First-principles data

Within DFT-PBEsol, BaNi2AsP in I4mm, tetragonal is found to have an electronic density of states near the Fermi level (within about 0.2 eV) of 0.752 states/eV per atom.

Sb substituting for Se (site 2 of 3) in WMoSSe3 in P3m1 (1 in 12) was studied in PET-OMat-S+D3(BJ) (machine-learned potential), where its substitutional energy equals 1.60 eV.

Within vdW-DF, the point defect Se_Te in ordered SnS1.5Te0.5 in P3m1, trigonal (1 in 4) (remark: doubtful: it includes the strain energy of another functional's geometry) is found to have a substitutional energy of -0.62 eV.

ordered SnS0.75Se1.25 in Pm, monoclinic was studied in DFT (LDA), where its computed width of the largest electronic gap close to EF equals 0.637 eV and its computed occupied-unoccupied gap equals 0.637 eV.

Within PET-OMAD-S (machine-learned potential), InGa2As3 in Cmc21, orthorhombic is found to have a cell volume per atom of 24.4 Å^3/atom.

The point defect Se_W (q = 0) in ordered W0.5Mo0.5Se0.5Te1.5 in P3m1, trigonal (24-atom cell) was studied in rev-vdW-DF2 (remark: doubtful), where its total magnetization of the cell equals 0.222 μB and its largest local spin magnetic moment μ_spin equals 0.106 μB.

Within DFT-r2SCAN, the (11-20) surface of CaFCl in P63/mmc (9.8 Å film) is found to have a nearest-neighbor distance averaged over all atoms of 2.427 Å, a vertical distance between the film's topmost and bottommost nuclei of 8.034 Å and a min. internuclear distance of 2.111 Å.

The point defect V_Fe (q = 0) in MnFe2Al in R-3m, rhombohedral (32-atom cell) was studied in DFT (LDA) (remark: doubtful: the moment doesn't fit the electron count, so bands are partly filled on this k-mesh), where its total magnetization of the cell equals 0.923 μB and its largest local spin magnetic moment μ_spin equals 1.874 μB.